Relaxed structures from a DFT study of interstitial Fe in GaAs (F-43m)

They can include metastable forms and reference structures, such as a clean host or a free molecule. Learned potentials proposed many of the starting structures, and made any amorphous part.

A periodic cell (As108FeGa108, charge +1, net moment 3 μB), relaxed in HSE06:
217
Lattice="0 0 -17.0037 17.0042 0 0 0 -17.0043 0" pbc="T T T"
Ga 2.849 -14.188 -16.986
Ga 8.511 -14.18 -16.993
Ga 5.685 -11.353 -16.989
Ga 16.992 -11.326 -16.99
Ga 2.816 -8.484 -16.991
Ga 8.52 -8.517 -16.986
Ga 14.165 -8.5 -16.999
Ga 5.658 -5.655 -16.99
Ga 16.993 -5.657 -16.992
Ga 2.832 -2.829 -16.999
Ga 14.168 -2.832 -17.002
As 1.415 -15.592 -15.582
As 7.085 -15.589 -15.584
As 12.754 -15.589 -15.587
As 4.252 -12.754 -15.579
As 9.921 -12.753 -15.584
As 15.585 -12.756 -15.585
As 1.416 -9.918 -15.581
As 7.086 -9.92 -15.579
As 12.751 -9.92 -15.586
As 4.25 -7.084 -15.581
As 9.924 -7.083 -15.582
As 15.584 -7.085 -15.584
As 12.753 -4.251 -15.586
As 1.417 -4.248 -15.584
As 7.088 -4.249 -15.585
As 4.252 -1.415 -15.586
As 9.92 -1.418 -15.587
As 15.587 -1.417 -15.586
Ga 0 -14.172 -14.168
Ga 5.671 -14.174 -14.164
Ga 11.339 -14.173 -14.17
Ga 2.834 -11.336 -14.165
Ga 8.506 -11.339 -14.164
Ga 14.171 -11.336 -14.17
Ga 5.668 -8.502 -14.165
Ga 11.338 -8.503 -14.166
Ga 17 -8.5 -14.165
Ga 2.832 -5.664 -14.165
Ga 8.504 -5.668 -14.168
Ga 14.168 -5.667 -14.168
Ga -0.001 -2.832 -14.168
Ga 5.668 -2.835 -14.17
Ga 11.337 -2.834 -14.169
Ga 2.835 -0.002 -14.166
Ga 8.505 -0.003 -14.17
Ga 14.171 -0.001 -14.169
As 4.251 -15.587 -12.75
As 9.922 -15.59 -12.755
As 15.588 -15.588 -12.754
As 1.416 -12.754 -12.753
As 7.086 -12.754 -12.751
As 12.758 -12.755 -12.757
As 4.251 -9.919 -12.751
As 9.919 -9.919 -12.75
As 15.587 -9.92 -12.751
As 1.417 -7.085 -12.751
As 7.086 -7.084 -12.753
As 12.753 -7.085 -12.753
As 4.251 -4.251 -12.751
As 9.92 -4.252 -12.754
As 15.586 -4.25 -12.753
As 1.417 -1.417 -12.753
As 7.087 -1.422 -12.757
As 12.754 -1.418 -12.754
Ga 2.832 -14.171 -11.335
Ga 8.506 -14.174 -11.341
Ga 14.171 -14.172 -11.338
Ga 0 -11.339 -11.336
Ga 5.669 -11.337 -11.337
Ga 11.345 -11.337 -11.345
Ga 2.834 -8.502 -11.337
Ga 8.502 -8.5 -11.335
Ga 14.167 -8.503 -11.338
Ga -0.001 -5.667 -11.338
Ga 5.671 -5.668 -11.336
Ga 11.338 -5.668 -11.337
Ga 2.835 -2.83 -11.338
Ga 8.504 -2.835 -11.338
Ga 14.17 -2.834 -11.336
Ga 0 -0.001 -11.337
Ga 5.668 -0.009 -11.345
Ga 11.338 -0.002 -11.337
As 1.416 -15.588 -9.92
As 7.091 -15.602 -9.933
As 12.756 -15.59 -9.921
As 9.934 -12.759 -9.933
As 15.584 -12.753 -9.921
As 4.249 -12.749 -9.918
As 1.421 -9.922 -9.918
As 7.081 -9.917 -9.918
As 12.751 -9.918 -9.919
As 4.253 -7.09 -9.918
As 9.92 -7.084 -9.92
As 15.582 -7.083 -9.925
As 12.753 -4.251 -9.921
As 1.414 -4.246 -9.925
As 7.085 -4.248 -9.921
As 4.25 -1.415 -9.919
As 9.921 -1.42 -9.921
As 15.587 -1.417 -9.921
Ga 5.654 -14.203 -8.534
Ga 11.342 -14.174 -8.504
Ga 16.995 -14.179 -8.51
Ga 2.825 -11.344 -8.494
Ga 8.535 -11.322 -8.534
Ga 14.165 -11.339 -8.505
Ga 5.676 -8.493 -8.494
Ga 11.336 -8.5 -8.502
Ga 16.987 -8.516 -8.52
Ga 2.848 -5.651 -8.52
Ga 8.511 -5.658 -8.51
Ga 14.168 -5.668 -8.503
Ga -0.001 -2.832 -8.503
Ga 5.671 -2.829 -8.505
Ga 11.339 -2.835 -8.504
Ga 2.831 0 -8.502
Ga 8.505 -0.006 -8.504
Ga 14.171 -0.003 -8.504
As 7.162 -12.83 -7.161
As 4.249 -15.587 -7.081
As 9.933 -15.601 -7.09
As 15.584 -15.589 -7.085
As 1.407 -12.759 -7.091
As 12.751 -12.754 -7.086
As 4.265 -9.934 -7.064
As 9.918 -9.917 -7.081
As 15.58 -9.919 -7.086
As 1.382 -7.051 -7.126
As 7.091 -7.075 -7.091
As 12.753 -7.084 -7.086
As 4.251 -4.244 -7.086
As 9.921 -4.248 -7.085
As 15.584 -4.248 -7.088
As 1.416 -1.417 -7.086
As 7.086 -1.415 -7.086
As 12.757 -1.421 -7.087
Ga 5.783 -11.451 -5.782
Ga 2.825 -14.163 -5.676
Ga 8.535 -14.203 -5.652
Ga 14.166 -14.174 -5.67
Ga 16.99 -11.352 -5.684
Ga 11.338 -11.337 -5.668
Ga 8.495 -8.494 -5.676
Ga 14.165 -8.501 -5.668
Ga 2.762 -8.43 -5.705
Ga 5.684 -5.653 -5.684
Ga 11.336 -5.668 -5.671
Ga 16.99 -5.654 -5.657
Ga 2.833 -2.829 -5.668
Ga 8.506 -2.83 -5.67
Ga 14.17 -2.834 -5.667
Ga 0 0 -5.671
Ga 5.669 -0.002 -5.669
Ga 11.345 -0.009 -5.667
As 1.422 -15.586 -4.254
As 12.751 -15.587 -4.25
As 15.58 -12.754 -4.251
As 4.266 -12.733 -4.266
As 1.388 -9.918 -4.251
Fe 4.269 -9.937 -4.276
As 7.065 -9.935 -4.266
As 12.751 -9.919 -4.251
As 4.25 -7.056 -4.251
As 9.918 -7.09 -4.254
As 15.581 -7.084 -4.25
As 12.751 -4.251 -4.252
As 1.415 -4.245 -4.251
As 7.086 -4.244 -4.251
As 4.251 -1.415 -4.251
As 9.919 -1.415 -4.25
As 15.587 -1.415 -4.252
As 7.081 -15.587 -4.248
As 9.919 -12.749 -4.248
Ga 5.677 -14.164 -2.824
Ga 11.337 -14.171 -2.83
Ga 16.988 -14.188 -2.847
Ga 2.764 -11.372 -2.764
Ga 8.495 -11.345 -2.824
Ga 14.166 -11.336 -2.833
Ga 11.337 -8.502 -2.833
Ga 16.992 -8.484 -2.816
Ga 5.704 -8.432 -2.764
Ga 2.816 -5.655 -2.815
Ga 8.52 -5.652 -2.847
Ga 14.166 -5.665 -2.831
Ga 5.668 -2.829 -2.833
Ga 11.338 -2.831 -2.834
Ga 17.001 -2.829 -2.831
Ga 2.834 -0.001 -2.833
Ga 8.503 -0.001 -2.83
Ga 14.167 -0.002 -2.834
As 4.254 -15.587 -1.421
As 9.921 -15.589 -1.416
As 15.583 -15.592 -1.415
As 1.385 -12.793 -1.384
As 7.092 -12.76 -1.407
As 12.753 -12.754 -1.416
As 4.251 -9.919 -1.388
As 9.919 -9.922 -1.421
As 15.582 -9.918 -1.416
As 1.407 -7.075 -1.407
As 7.125 -7.054 -1.384
As 12.751 -7.085 -1.417
As 4.25 -4.245 -1.416
As 9.924 -4.247 -1.415
As 15.584 -4.248 -1.417
As 1.417 -1.415 -1.417
As 7.086 -1.417 -1.416
As 12.753 -1.417 -1.417
Ga 14.169 -14.172 0.001
Ga 11.337 -11.34 0.001
Ga 11.339 -5.668 0.001
Ga 8.504 -2.833 0.001
Ga -0.001 -0.002 0.001
Ga 5.672 -0.001 0.001
Ga 11.338 -0.002 0.001

A periodic cell (As108FeGa108, charge +2, net moment 4 μB), relaxed in HSE06:
217
Lattice="0 0 -17.0037 17.0042 0 0 0 -17.0043 0" pbc="T T T"
Ga 11.313 -17 -17.001
Ga 14.167 -14.147 -17.001
Ga 0.002 -11.334 -17.002
Ga 2.845 -8.522 -16.997
Ga 0.005 -5.764 -16.999
Ga 5.688 -5.678 -16.997
Ga 2.93 -2.839 -16.999
Ga 8.501 -2.836 -17.002
As 1.434 -15.571 -15.57
As 7.088 -15.583 -15.585
As 12.733 -15.567 -15.604
As 4.256 -12.751 -15.584
As 9.914 -12.748 -15.589
As 15.587 -12.746 -15.585
As 1.42 -9.926 -15.584
As 7.087 -9.921 -15.586
As 12.75 -9.922 -15.585
As 4.263 -7.097 -15.592
As 9.917 -7.09 -15.584
As 15.575 -7.107 -15.567
As 1.437 -4.271 -15.567
As 7.092 -4.254 -15.584
As 12.737 -4.268 -15.57
As 4.273 -1.405 -15.567
As 9.912 -1.416 -15.585
As 15.563 -1.392 -15.532
Ga 2.846 -17 -14.158
Ga 8.5 -17.001 -14.165
Ga 5.672 -14.168 -14.167
Ga 11.322 -14.155 -14.161
Ga 17.002 -14.151 -14.166
Ga 2.84 -11.339 -14.164
Ga 8.501 -11.335 -14.165
Ga 14.167 -11.333 -14.165
Ga 0.007 -8.522 -14.16
Ga 5.678 -8.512 -14.161
Ga 11.334 -8.506 -14.167
Ga 8.505 -5.674 -14.164
Ga 14.166 -5.68 -14.158
Ga 5.688 -2.841 -14.16
Ga 11.317 -2.832 -14.166
Ga 14.08 -16.914 -14.092
Ga 2.888 -5.723 -14.115
Ga 0.005 -2.838 -14.074
As 9.917 -15.585 -12.752
As 7.086 -12.753 -12.751
As 12.751 -12.75 -12.752
As 9.919 -9.92 -12.751
As 4.256 -15.584 -12.748
As 15.601 -15.575 -12.74
As 1.42 -12.751 -12.748
As 4.254 -9.922 -12.75
As 15.586 -9.924 -12.747
As 1.412 -7.097 -12.741
As 7.088 -7.088 -12.75
As 12.75 -7.09 -12.748
As 9.917 -4.254 -12.748
As 15.575 -4.271 -12.731
As 4.263 -4.246 -12.741
As 1.437 -1.405 -12.731
As 7.09 -1.415 -12.747
As 12.741 -1.43 -12.74
Ga 11.325 -16.996 -11.326
Ga 2.837 -14.168 -11.332
Ga 8.501 -14.167 -11.332
Ga 14.162 -14.159 -11.325
Ga 0.001 -11.337 -11.331
Ga 5.672 -11.338 -11.332
Ga 11.334 -11.335 -11.332
Ga 2.843 -8.512 -11.326
Ga 8.504 -8.506 -11.332
Ga 14.17 -8.506 -11.332
Ga 0.007 -5.678 -11.316
Ga 5.678 -5.677 -11.326
Ga 11.334 -5.671 -11.332
Ga 2.844 -2.841 -11.316
Ga 8.503 -2.835 -11.331
Ga 14.17 -2.834 -11.317
Ga 0 0.001 -11.317
Ga 5.672 0 -11.332
As 1.419 -15.583 -9.917
As 7.086 -15.586 -9.918
As 12.751 -15.585 -9.918
As 4.253 -12.753 -9.918
As 9.918 -12.752 -9.918
As 15.588 -12.751 -9.916
As 1.418 -9.921 -9.917
As 7.086 -9.92 -9.918
As 12.752 -9.92 -9.918
As 4.254 -7.088 -9.916
As 9.919 -7.086 -9.918
As 15.586 -7.091 -9.914
As 1.42 -4.254 -9.912
As 7.087 -4.251 -9.917
As 12.75 -4.253 -9.917
As 4.257 -1.415 -9.914
As 9.917 -1.418 -9.916
As 15.586 -1.416 -9.913
Ga 2.839 -17 -8.505
Ga 8.502 -17.001 -8.502
Ga 14.166 -17 -8.502
Ga 0.001 -14.167 -8.502
Ga 5.672 -14.167 -8.503
Ga 11.333 -14.167 -8.501
Ga 2.839 -11.335 -8.503
Ga 8.503 -11.336 -8.502
Ga 14.167 -11.336 -8.502
Ga 0.001 -8.507 -8.501
Ga 5.672 -8.506 -8.5
Ga 11.334 -8.506 -8.503
Ga 2.84 -5.674 -8.499
Ga 8.502 -5.672 -8.503
Ga 14.167 -5.673 -8.505
Ga 0.002 -2.836 -8.504
Ga 5.673 -2.835 -8.501
Ga 11.334 -2.835 -8.502
As 4.252 -15.585 -7.088
As 9.918 -15.585 -7.086
As 15.583 -15.582 -7.089
As 7.086 -12.752 -7.086
As 12.751 -12.752 -7.086
As 1.415 -12.748 -7.09
As 4.253 -9.92 -7.085
As 9.918 -9.92 -7.086
As 15.588 -9.922 -7.087
As 1.42 -7.09 -7.087
As 7.086 -7.086 -7.085
As 12.751 -7.086 -7.088
As 4.256 -4.254 -7.087
As 15.587 -4.253 -7.093
As 9.915 -4.249 -7.09
As 1.419 -1.416 -7.093
As 7.088 -1.418 -7.087
As 12.748 -1.413 -7.089
Ga 0.003 -17 -5.691
Ga 5.679 -16.996 -5.679
Ga 11.333 -17.002 -5.672
Ga 2.843 -14.155 -5.683
Ga 8.503 -14.167 -5.671
Ga 14.168 -14.166 -5.672
Ga 0.001 -11.336 -5.671
Ga 5.672 -11.335 -5.671
Ga 11.333 -11.337 -5.671
Ga 2.837 -8.506 -5.67
Ga 8.501 -8.506 -5.671
Ga 14.162 -8.512 -5.679
Ga 5.672 -5.671 -5.67
Ga 11.322 -5.677 -5.683
Ga 17.002 -5.672 -5.687
Ga 2.838 -2.832 -5.688
Ga 8.502 -2.835 -5.671
Ga 14.167 -2.837 -5.691
As 1.399 -15.567 -4.271
As 7.086 -15.585 -4.253
As 12.748 -15.582 -4.257
As 4.252 -12.75 -4.253
As 9.918 -12.752 -4.253
As 15.583 -12.749 -4.256
As 1.419 -9.922 -4.255
As 7.086 -9.92 -4.252
As 12.751 -9.92 -4.253
As 4.256 -7.09 -4.254
As 9.916 -7.086 -4.253
As 15.601 -7.098 -4.263
As 1.434 -4.268 -4.267
As 7.088 -4.253 -4.255
As 12.733 -4.233 -4.271
As 4.264 -1.43 -4.263
As 9.915 -1.413 -4.256
As 15.57 -1.4 -4.27
Ga 2.912 -16.913 -2.925
Ga 14.079 -5.746 -2.924
Ga 17.002 -2.832 -2.931
Ga 8.502 -17 -2.838
Ga 14.16 -16.994 -2.844
Ga 5.679 -14.159 -2.842
Ga 11.333 -14.166 -2.836
Ga 0.003 -14.147 -2.838
Ga 2.839 -11.333 -2.838
Ga 8.502 -11.336 -2.837
Ga 14.166 -11.336 -2.838
Ga 0 -8.521 -2.835
Ga 5.672 -8.506 -2.834
Ga 11.325 -8.513 -2.842
Ga 2.846 -5.68 -2.838
Ga 8.499 -5.673 -2.838
Ga 5.687 -2.834 -2.835
Ga 11.313 -2.837 -2.838
As 4.264 -15.575 -1.404
As 9.915 -15.582 -1.421
As 15.57 -15.568 -1.434
As 7.088 -12.751 -1.416
As 1.419 -12.745 -1.418
As 12.749 -12.749 -1.421
As 4.257 -9.924 -1.419
As 9.917 -9.922 -1.416
As 15.586 -9.926 -1.418
As 1.437 -7.107 -1.429
As 7.09 -7.091 -1.419
As 12.741 -7.098 -1.404
As 4.273 -4.271 -1.429
As 9.912 -4.253 -1.418
As 15.563 -4.306 -1.442
As 1.472 -1.392 -1.442
As 7.092 -1.416 -1.418
As 12.735 -1.4 -1.434
Fe 16.935 -2.765 -0.069
Ga -0.002 -16.907 -0.002
Ga 2.838 -14.151 -0.002
Ga 8.502 -14.167 0
Ga 5.673 -11.337 0.001
Ga 11.334 -11.336 0.001
Ga 8.503 -8.507 0.001
Ga 14.17 -8.521 0
Ga 11.317 -5.672 -0.002
Ga 14.074 -2.832 -0.002
Ga 5.687 0 0

A periodic cell (As108FeGa108, charge +1, net moment 3 μB), relaxed in HSE06:
217
Lattice="0 0 -17.0037 17.0042 0 0 0 -17.0043 0" pbc="T T T"
Ga 0.009 -16.928 -16.995
Ga 2.914 -2.823 -16.998
As 1.435 -15.564 -15.569
As 7.089 -15.581 -15.586
As 12.737 -15.572 -15.6
As 4.256 -12.749 -15.586
As 9.917 -12.748 -15.589
As 15.586 -12.748 -15.585
As 1.417 -9.922 -15.586
As 7.089 -9.92 -15.588
As 12.752 -9.917 -15.587
As 4.263 -7.098 -15.598
As 9.92 -7.085 -15.586
As 15.583 -7.086 -15.581
As 1.451 -4.253 -15.552
As 7.09 -4.251 -15.585
As 12.753 -4.255 -15.581
As 4.274 -1.399 -15.568
As 9.916 -1.416 -15.587
As 15.582 -1.38 -15.55
Ga 2.844 -16.994 -14.159
Ga 8.501 -17.002 -14.168
Ga 5.672 -14.166 -14.169
Ga 11.326 -14.161 -14.166
Ga 17.002 -14.157 -14.164
Ga 2.836 -11.337 -14.168
Ga 8.503 -11.335 -14.168
Ga 14.166 -11.335 -14.168
Ga -0.001 -8.511 -14.17
Ga 5.676 -8.511 -14.166
Ga 11.336 -8.502 -14.168
Ga 8.504 -5.672 -14.167
Ga 14.167 -5.672 -14.165
Ga 5.682 -2.836 -14.163
Ga 11.327 -2.835 -14.171
Ga 14.104 -16.961 -14.13
Ga 2.876 -5.73 -14.128
Ga 0.005 -2.823 -14.09
As 9.917 -15.586 -12.753
As 15.59 -15.586 -12.753
As 7.087 -12.751 -12.752
As 12.751 -12.752 -12.753
As 4.252 -9.921 -12.752
As 9.919 -9.918 -12.753
As 15.584 -9.92 -12.752
As 7.085 -7.087 -12.753
As 9.918 -4.253 -12.752
As 4.253 -4.247 -12.75
As 4.258 -15.58 -12.746
As 1.418 -12.749 -12.748
As 1.406 -7.098 -12.741
As 12.752 -7.086 -12.75
As 15.578 -4.26 -12.739
As 1.435 -1.399 -12.73
As 7.089 -1.415 -12.748
As 12.739 -1.428 -12.74
Ga 11.327 -17 -11.328
Ga 17.002 -16.998 -11.322
Ga 2.835 -14.166 -11.332
Ga 8.502 -14.168 -11.334
Ga 14.166 -14.169 -11.335
Ga -0.001 -11.334 -11.333
Ga 5.67 -11.337 -11.334
Ga 11.334 -11.336 -11.335
Ga 2.838 -8.511 -11.328
Ga 8.503 -8.504 -11.335
Ga 14.17 -8.504 -11.334
Ga 0.001 -5.67 -11.322
Ga 5.671 -5.673 -11.333
Ga 11.335 -5.669 -11.334
Ga 2.841 -2.836 -11.322
Ga 8.504 -2.835 -11.333
Ga 14.169 -2.833 -11.323
Ga 5.672 0.001 -11.332
As 1.417 -15.581 -9.915
As 7.087 -15.585 -9.917
As 12.751 -15.586 -9.919
As 4.252 -12.751 -9.917
As 9.918 -12.752 -9.919
As 15.586 -12.755 -9.922
As 1.415 -9.92 -9.915
As 7.085 -9.919 -9.919
As 12.752 -9.92 -9.92
As 4.251 -7.087 -9.919
As 9.918 -7.086 -9.92
As 15.585 -7.087 -9.915
As 1.419 -4.251 -9.914
As 7.083 -4.251 -9.921
As 12.75 -4.252 -9.916
As 4.256 -1.415 -9.914
As 9.917 -1.418 -9.915
As 15.586 -1.415 -9.914
Ga 2.836 -17.002 -8.503
Ga 14.166 -17.001 -8.501
Ga -0.001 -14.167 -8.5
Ga 5.67 -14.168 -8.502
Ga 11.334 -14.169 -8.502
Ga 2.835 -11.335 -8.501
Ga 8.501 -11.337 -8.503
Ga 14.167 -11.341 -8.507
Ga 0 -8.503 -8.499
Ga 5.669 -8.504 -8.501
Ga 11.333 -8.505 -8.505
Ga 2.837 -5.672 -8.5
Ga 8.498 -5.671 -8.506
Ga 14.167 -5.671 -8.501
Ga 0 -2.834 -8.501
Ga 5.671 -2.835 -8.499
Ga 11.335 -2.833 -8.5
Ga 8.503 0.002 -8.501
As 4.251 -15.586 -7.087
As 9.919 -15.587 -7.085
As 15.584 -15.585 -7.087
As 7.085 -12.752 -7.086
As 12.751 -12.754 -7.087
As 1.415 -12.748 -7.087
As 4.251 -9.918 -7.085
As 9.917 -9.92 -7.087
As 15.587 -9.927 -7.094
As 1.418 -7.085 -7.084
As 7.084 -7.086 -7.086
As 12.749 -7.088 -7.089
As 4.252 -4.253 -7.086
As 15.586 -4.251 -7.088
As 9.911 -4.25 -7.093
As 1.417 -1.416 -7.088
As 7.089 -1.418 -7.087
As 12.752 -1.415 -7.085
Ga 5.676 -17 -5.677
Ga 11.336 -17.002 -5.668
Ga 2.838 -14.161 -5.678
Ga 8.502 -14.169 -5.67
Ga 14.169 -14.168 -5.67
Ga 0 -11.334 -5.669
Ga 5.669 -11.336 -5.67
Ga 11.333 -11.339 -5.671
Ga 2.836 -8.502 -5.668
Ga 8.499 -8.505 -5.671
Ga 14.164 -8.518 -5.685
Ga 0 -5.665 -5.674
Ga 5.67 -5.669 -5.669
Ga 11.32 -5.674 -5.685
Ga 2.833 -2.835 -5.677
Ga 8.504 -2.833 -5.669
Ga 14.173 -2.833 -5.675
Ga 17.002 -0.001 -5.677
As 1.404 -15.572 -4.267
As 7.085 -15.586 -4.253
As 12.752 -15.583 -4.252
As 4.251 -12.752 -4.253
As 9.917 -12.754 -4.253
As 15.585 -12.749 -4.254
As 1.417 -9.917 -4.252
As 7.084 -9.92 -4.252
As 12.749 -9.922 -4.255
As 4.254 -7.086 -4.252
As 9.915 -7.088 -4.255
As 15.594 -7.107 -4.273
As 1.423 -4.254 -4.251
As 7.088 -4.252 -4.254
As 12.73 -4.241 -4.274
As 4.263 -1.428 -4.265
As 9.919 -1.415 -4.252
As 15.583 -1.411 -4.251
Ga 2.874 -16.961 -2.9
Ga 14.081 -5.754 -2.923
Ga 16.982 -2.857 -2.86
Ga 8.503 -17.001 -2.838
Ga 14.166 -17 -2.838
Ga 0 -14.157 -2.835
Ga 5.669 -14.169 -2.838
Ga 11.334 -14.168 -2.835
Ga 2.836 -11.335 -2.838
Ga 8.497 -11.341 -2.837
Ga 14.167 -11.335 -2.837
Ga 0 -8.509 -2.832
Ga 5.67 -8.504 -2.834
Ga 11.319 -8.518 -2.841
Ga 2.839 -5.672 -2.837
Ga 8.503 -5.671 -2.837
Ga 5.681 -2.833 -2.835
Ga 11.329 -2.833 -2.831
As 15.512 -4.328 -1.492
As 4.251 -15.586 -1.414
As 9.917 -15.585 -1.42
As 15.578 -15.574 -1.426
As 7.082 -12.755 -1.418
As 1.418 -12.748 -1.418
As 12.75 -12.749 -1.42
As 4.252 -9.92 -1.42
As 9.91 -9.927 -1.417
As 15.586 -9.921 -1.418
As 1.423 -7.086 -1.421
As 7.089 -7.087 -1.419
As 12.731 -7.106 -1.411
As 4.265 -4.26 -1.426
As 9.916 -4.251 -1.418
As 1.454 -1.38 -1.422
As 7.09 -1.415 -1.418
As 12.753 -1.411 -1.421
Ga 5.682 -16.998 -0.002
Ga 2.84 -14.157 -0.002
Ga 8.504 -14.167 -0.001
Ga 14.169 -14.157 0
Ga 0 -11.335 0
Ga 5.671 -11.334 -0.001
Ga 11.336 -11.334 0
Ga 2.833 -8.511 -0.001
Ga 8.505 -8.503 0
Ga 14.172 -8.509 0
Ga 5.682 -5.67 0.001
Ga 11.33 -5.665 0
Ga 16.981 -5.699 -0.023
Ga 14.144 -2.857 -0.022
Fe 16.995 -2.853 -0.01
Ga 8.503 -2.834 0
Ga 11.327 -0.001 -0.002
